Q: What does r²SCAN give for Ga4PdRh3Sr2 in P-4m2, tetragonal?
A: The shear modulus G is 32.5 GPa, the Young modulus is 88.3 GPa, the ν is 0.36, the volumetric mass density is 7.56 g/cc, the bulk modulus is 103 GPa and the universal anisotropy is 0.19.

Q: What does r²SCAN give for GaIn2Mg9 in P4/mmm, tetragonal?
A: The formation energy from the elements is -0.10 eV atom⁻¹.

Task: estimate the r²SCAN result for MnCs3H6 in Fm-3m, cubic.
Answer: free-carrier plasma frequency 1.81 eV, root-mean-square Fermi velocity 3.36 ×10⁵ m/s, ρ0λ product 52.3 ×10⁻¹⁶ Ω m² and transport spin polarization 100 %

Task: estimate the r²SCAN result for Al11IrSr in C2/m, monoclinic.
Answer: width of the hyperbolic region 0.00 eV and average interband ε₂ between 800 and 2500 nm 70

Task: estimate the r²SCAN result for Mg3HfPd4 in I4/mmm.
Answer: interband ε2 at 0.5 eV 64, interband ε2 at 0.75 eV 26, interband ε2 at 1 eV 21, interband ε2 at 1.25 eV 16, interband ε2 at 1.5 eV 11 and interband ε2 at 2 eV 9.6

Q: What does r²SCAN give for Tm3PrS6 in P2_1/m, monoclinic?
A: The ΔE(VB1–VB2) is 0.32 eV.

Q: What does r²SCAN give for PdRh2Nb2 in C2/m, monoclinic?
A: The CIELAB lightness L* is 82, the CIELAB a* is 0.00, the CIELAB b* is 1 and the C* is 1.

Task: estimate the r²SCAN result for Pt2PdNi in P4/mmm, tetragonal.
Answer: free-carrier plasma frequency 6.99 eV, root-mean-square Fermi velocity 6.20 ×10⁵ m/s, ρ0λ product 6.94 ×10⁻¹⁶ Ω m², lowest Drude plasma frequency 6.08 eV, largest principal value of ωp 7.41 eV and best-axis ρλ 6.23 ×10⁻¹⁶ Ω m²

Task: estimate the r²SCAN result for Al3ZnPt4Sr2 in P-4m2, tetragonal.
Answer: N_4d(EF) of Sr in states/(eV·Sr atom) 0.34, N_5d(EF) of Pt in states/(eV·Pt atom) 0.25, N_3d(EF) of Zn in states/(eV·Zn atom) 0.009 and N_3p(EF) of Al in states/(eV·Al atom) 0.46

Task: estimate the HSE06 result for NaKS in Pnma, orthorhombic.
Answer: theoretical Eg^dir 3.62 eV and theoretical band gap with SOC 3.61 eV

Task: estimate the r²SCAN result for CaNiIrGe2 in I-4m2.
Answer: unscreened Drude plasma frequency ħω_p 4.46 eV, smallest principal Drude plasma energy ħω_p 4.32 eV, lowest-energy plasmon 16.45 eV, plasmonic figure of merit −ε′/ε″ at 633 nm 0.22, solar absorptance of an opaque sample 45 % and VLT (10 nm film) 40 %

Q: What does r²SCAN give for AlGa2La3O9 in P-3m1, trigonal?
A: The number of electrons in occupied 5d states per La atom is 1.1, the centroid of the occupied La 5d PDOS (E_VBM = 0) is -2.40 eV, the number of electrons in occupied 4f states per La atom is 0.2, the centroid of the occupied La 4f PDOS (E_VBM = 0) is -1.48 eV, the number of electrons in occupied 4s states per Ga atom is 0.4 and the centroid of the occupied Ga 4s PDOS (E_VBM = 0) is -6.15 eV.

Q: What does r²SCAN give for Ir2Ni3Fe2 in C2/m, monoclinic?
A: The on-site magnetic moment m_Fe is 3.07 μ_B and the on-site magnetic moment m_Ir is 0.25 μ_B.

Q: What does r²SCAN give for RaNaBO3 in C2/m, monoclinic?
A: The electron effective mass at 3° from the normal to the ab plane is 0.27 mₑ, the effective electron mass at 3° to the a direction is 0.58 mₑ and the electron effective mass along the b axis is 0.63 mₑ.

Q: What does r2SCAN+U give for CoSrSeO6 in C2, monoclinic?
A: The absolute value of the nuclear quadrupole coupling constant of cobalt is 146 MHz, the highest nuclear quadrupole resonance frequency of cobalt is 31.0 MHz, the EFG Vzz (Se) is 3.58 ×10²¹ V/m² and the ηQ(Se) is 0.09.

Q: What does r2SCAN shifted to the HSE06 gap give for Zr3Gd4O12 in P-1, triclinic?
A: The index of refraction at 589 nm for light polarized 41° from the c-axis is 2.03, the real part of the refractive index at 589 nm with the electric field 41° off the a axis is 2.06 and the RI at 589 nm (vibration direction 36° from b) is 2.07.